DFT results

r2SCAN run on Cd3S2Te [P3m1] finished: mean atomic volume = 28.4 Å^3/atom
r2SCAN+rVV10 run on Hf2ZrS4Se2 [P3m1, no. 156] finished: mean atomic volume = 23.4 Å^3/atom